compound, space group, case, theory, result
B2PSb, R3m, -, PBEsol, arithmetic mean of the Voigt and Reuss shear moduli 106.6 GPa; Hill Young's modulus EH 250.6 GPa; elastic tensor component C11 274.5 GPa; elastic tensor component C12 59.24 GPa; elastic tensor component C13 42.84 GPa
intermetallic MnPd2Co3, C2/m, -, MACE-MPA-0 (machine-learned potential), arithmetic mean of the Voigt and Reuss shear moduli 75.81 GPa; Hill Young's modulus EH 195.8 GPa; Poisson's ratio (Hill) 0.291; polycrystalline P-wave velocity 5.214 km s⁻¹; S-wave velocity of the polycrystalline material 2.829 km s⁻¹; Debye temperature from elastic wave velocities 399.8 K
zirconium vanadium carbide (ZrV2C2), Immm, -, PET-MAD-S 1.6 (machine-learned potential), arithmetic mean of the Voigt and Reuss shear moduli 105.1 GPa; Hill Young's modulus EH 263.1 GPa; Poisson's ratio (Hill) 0.252; polycrystalline P-wave velocity 7.424 km s⁻¹; S-wave velocity of the polycrystalline material 4.275 km s⁻¹; Debye temperature from elastic wave velocities 608.3 K
AlGa3PSb3, Pmm2, -, PBEsol, "arithmetic mean of the Voigt and Reuss shear moduli 33.62 GPa; Hill Young's modulus EH 84.61 GPa; Poisson's ratio (Hill) 0.259; hardness (Vickers, empirical estimate) 5.076 GPa; polycrystalline P-wave velocity 4.550 km s⁻¹; S-wave velocity of the polycrystalline material 2.597 km s⁻¹"
Cl4FTiTl2, P4/mmm, -, SevenNet-l3i5 (machine-learned potential), arithmetic mean of the Voigt and Reuss shear moduli 8.24 GPa; Hill Young's modulus EH 21.46 GPa; elastic tensor component C11 25.01 GPa; elastic tensor component C12 5.97 GPa; elastic tensor component C13 12.80 GPa; elastic tensor component C33 73.85 GPa
TaWCSi, R3m, -, MACE-MPA-0 (machine-learned potential), arithmetic mean of the Voigt and Reuss shear moduli 55.72 GPa; Hill Young's modulus EH 150.4 GPa; elastic tensor component C11 264.3 GPa; elastic tensor component C12 107.9 GPa; elastic tensor component C13 129.5 GPa; elastic tensor component C33 240.1 GPa
intermetallic CaAgPb2, P4/nmm, -, r2SCAN, arithmetic mean of the Voigt and Reuss shear moduli 13.61 GPa; Hill Young's modulus EH 37.05 GPa; elastic tensor component C11 66.97 GPa; elastic tensor component C12 36.04 GPa; elastic tensor component C13 34.15 GPa; elastic tensor component C33 59.24 GPa
platinum thallium fluoride (PtTl2F6), P-3m1, -, BEEF-vdW, arithmetic mean of the Voigt and Reuss shear moduli 5.85 GPa; Hill Young's modulus EH 15.85 GPa; elastic tensor component C11 32.25 GPa; elastic tensor component C12 16.97 GPa; elastic tensor component C13 11.44 GPa
magnesium zirconium nitride (MgZr3N4), I4/mmm, -, MACE-MPA-0 (machine-learned potential), arithmetic mean of the Voigt and Reuss shear moduli 134.1 GPa; Hill Young's modulus EH 331.4 GPa; elastic tensor component C11 400.3 GPa; elastic tensor component C12 120.4 GPa; elastic tensor component C13 114.4 GPa; elastic tensor component C33 380.0 GPa
intermetallic Sn3CoNi12, P4/mmm, -, SevenNet-0 (machine-learned potential), arithmetic mean of the Voigt and Reuss shear moduli 53.19 GPa; Hill Young's modulus EH 145.6 GPa; elastic tensor component C11 240.8 GPa; elastic tensor component C12 156.4 GPa; elastic tensor component C13 161.8 GPa; elastic tensor component C33 221.6 GPa
Ag2CdSe2SnTe2, Ama2, -, PET-OMat-S (machine-learned potential), arithmetic mean of the Voigt and Reuss shear moduli 7.78 GPa; Hill Young's modulus EH 21.74 GPa; frequency of the highest optical mode at Γ in the computed cell 185.1 cm⁻¹; relative energy vs. Fmm2 ordering 54.00 meV atom⁻¹; Poisson's ratio (Hill) 0.398; polycrystalline P-wave velocity 2.876 km s⁻¹
F6GeZn, P-31c, -, PET-MAD-S 1.6 (machine-learned potential), arithmetic mean of the Voigt and Reuss shear moduli 36.17 GPa; Hill Young's modulus EH 86.26 GPa; elastic tensor component C11 80.43 GPa; elastic tensor component C12 17.16 GPa; elastic tensor component C13 29.27 GPa; elastic tensor component C33 120.9 GPa
Hg3Se2Te2Zn, Pmm2, -, PET-OMAD-S (machine-learned potential), arithmetic mean of the Voigt and Reuss shear moduli 14.24 GPa; Hill Young's modulus EH 38.80 GPa; Poisson's ratio (Hill) 0.362; polycrystalline P-wave velocity 2.963 km s⁻¹; S-wave velocity of the polycrystalline material 1.378 km s⁻¹; Debye temperature from elastic wave velocities 148.9 K
BaMn2PSb, I4mm, -, MACE-MPA-0 (machine-learned potential), arithmetic mean of the Voigt and Reuss shear moduli 32.78 GPa; Hill Young's modulus EH 81.72 GPa; elastic tensor component C11 78.25 GPa; elastic tensor component C12 26.60 GPa; elastic tensor component C13 47.85 GPa; elastic tensor component C33 98.45 GPa
Ca2SnSe4, Cmmm, -, SevenNet-l3i5 (machine-learned potential), arithmetic mean of the Voigt and Reuss shear moduli 17.58 GPa; Hill Young's modulus EH 45.00 GPa; Poisson's ratio (Hill) 0.280; polycrystalline P-wave velocity 3.708 km s⁻¹; S-wave velocity of the polycrystalline material 2.050 km s⁻¹; Debye temperature from elastic wave velocities 220.8 K
manganese cobalt boride (MnCo2B4), Immm, -, PBEsol, arithmetic mean of the Voigt and Reuss shear moduli 166.1 GPa; Hill Young's modulus EH 422.6 GPa; Poisson's ratio (Hill) 0.273; polycrystalline P-wave velocity 8.794 km s⁻¹; S-wave velocity of the polycrystalline material 4.917 km s⁻¹; Debye temperature from elastic wave velocities 833.9 K
chromium iron silicide (CrFe2Si3), Cmmm, -, PET-OMat-S (machine-learned potential), arithmetic mean of the Voigt and Reuss shear moduli 61.95 GPa; Hill Young's modulus EH 162.7 GPa; Poisson's ratio (Hill) 0.313; polycrystalline P-wave velocity 6.645 km s⁻¹; S-wave velocity of the polycrystalline material 3.467 km s⁻¹; Debye temperature from elastic wave velocities 487.2 K
magnesium titanium boride (MgTi2B6), P6/mmm, -, PET-MAD-S 1.6 (machine-learned potential), arithmetic mean of the Voigt and Reuss shear moduli 194.2 GPa; Hill Young's modulus EH 420.2 GPa; elastic tensor component C11 463.6 GPa; elastic tensor component C12 33.19 GPa; elastic tensor component C13 38.63 GPa; elastic tensor component C33 366.4 GPa
magnesium zinc mercury telluride (Mg2ZnHgTe4), Amm2, -, PET-MAD-S 1.6 (machine-learned potential), arithmetic mean of the Voigt and Reuss shear moduli 15.39 GPa; Hill Young's modulus EH 40.76 GPa; frequency of the highest optical mode at Γ in the computed cell 281.0 cm⁻¹; relative energy vs. Pm ordering -0.396 meV atom⁻¹; Poisson's ratio (Hill) 0.324; polycrystalline P-wave velocity 3.366 km s⁻¹
MgZn4SSe4, I-4m2, on the lattice of CdZn4SSe4, PET-OMat-S (machine-learned potential), arithmetic mean of the Voigt and Reuss shear moduli 25.04 GPa; Hill Young's modulus EH 64.40 GPa; elastic tensor component C11 90.47 GPa; elastic tensor component C12 20.10 GPa; elastic tensor component C13 39.07 GPa; elastic tensor component C33 73.65 GPa
Ba2CaO3, P-3m1, -, PBEsol, arithmetic mean of the Voigt and Reuss shear moduli 42.34 GPa; Hill Young's modulus EH 109.0 GPa; elastic tensor component C11 131.3 GPa; elastic tensor component C12 59.27 GPa; elastic tensor component C13 58.52 GPa
cobalt indium tin antimonide (Co2In2SnSb), R3m, -, MACE-MPA-0 (machine-learned potential), arithmetic mean of the Voigt and Reuss shear moduli 41.32 GPa; Hill Young's modulus EH 106.7 GPa; elastic tensor component C11 142.8 GPa; elastic tensor component C12 58.24 GPa; elastic tensor component C13 57.09 GPa; elastic tensor component C33 134.2 GPa
La2O2P2PdZn, P-4m2, -, MACE-MPA-0 (machine-learned potential), arithmetic mean of the Voigt and Reuss shear moduli 42.16 GPa; Hill Young's modulus EH 108.9 GPa; elastic tensor component C11 159.7 GPa; elastic tensor component C12 62.00 GPa; elastic tensor component C13 59.10 GPa; elastic tensor component C33 115.7 GPa
Al2AsIn3Sb4, Imm2, -, PBEsol, "arithmetic mean of the Voigt and Reuss shear moduli 24.45 GPa; Hill Young's modulus EH 62.91 GPa; Poisson's ratio (Hill) 0.286; hardness (Vickers, empirical estimate) 3.693 GPa; polycrystalline P-wave velocity 3.984 km s⁻¹"
Cs4KCuO2S, P4/mmm, -, SevenNet-l3i5 (machine-learned potential), arithmetic mean of the Voigt and Reuss shear moduli 7.45 GPa; Hill Young's modulus EH 19.99 GPa; elastic tensor component C11 33.56 GPa; elastic tensor component C12 11.34 GPa; elastic tensor component C13 13.00 GPa; elastic tensor component C33 51.00 GPa
GeIn4Sb2Se, I-42m, -, PBEsol, arithmetic mean of the Voigt and Reuss shear moduli 19.86 GPa; Hill Young's modulus EH 51.77 GPa; elastic tensor component C11 60.84 GPa; elastic tensor component C12 35.91 GPa; elastic tensor component C13 34.97 GPa; elastic tensor component C33 62.13 GPa
intermetallic CaAuHg3, I4mm, -, PET-OMat-S (machine-learned potential), arithmetic mean of the Voigt and Reuss shear moduli 9.75 GPa; Hill Young's modulus EH 27.05 GPa; elastic tensor component C11 45.45 GPa; elastic tensor component C12 37.59 GPa; elastic tensor component C13 33.53 GPa; elastic tensor component C33 62.32 GPa
As3Mg3Pb2Sb3Sn, Cm, on the lattice of Cd3SnPb2As3Sb3, PET-MAD-S 1.6 (machine-learned potential), arithmetic mean of the Voigt and Reuss shear moduli 14.95 GPa; Hill Young's modulus EH 39.28 GPa; Poisson's ratio (Hill) 0.313; polycrystalline P-wave velocity 3.281 km s⁻¹; S-wave velocity of the polycrystalline material 1.710 km s⁻¹; Debye temperature from elastic wave velocities 178.8 K
CaPdP, P63/mmc, on the lattice of SrPdP, MACE-MPA-0 (machine-learned potential), arithmetic mean of the Voigt and Reuss shear moduli 20.29 GPa; Hill Young's modulus EH 53.50 GPa; elastic tensor component C11 104.3 GPa; elastic tensor component C12 60.36 GPa; elastic tensor component C13 21.17 GPa; elastic tensor component C33 61.15 GPa
half-Heusler NbIrGe, F-43m, -, PBEsol, arithmetic mean of the Voigt and Reuss shear moduli 79.75 GPa; Hill Young's modulus EH 212.1 GPa; elastic tensor component C11 286.8 GPa; elastic tensor component C12 168.3 GPa; elastic tensor component C44 97.32 GPa
potassium zinc cadmium arsenide (K2ZnCdAs2), P-4m2, -, PET-OMat-S (machine-learned potential), arithmetic mean of the Voigt and Reuss shear moduli 13.17 GPa; Hill Young's modulus EH 33.41 GPa; elastic tensor component C11 50.82 GPa; elastic tensor component C12 15.50 GPa; elastic tensor component C13 13.80 GPa; elastic tensor component C33 33.12 GPa
Ba4ClSbTe2, I4/mmm, -, vdW-DF-cx, arithmetic mean of the Voigt and Reuss shear moduli 18.18 GPa; Hill Young's modulus EH 45.88 GPa; elastic tensor component C11 85.25 GPa; elastic tensor component C12 7.89 GPa; elastic tensor component C13 8.16 GPa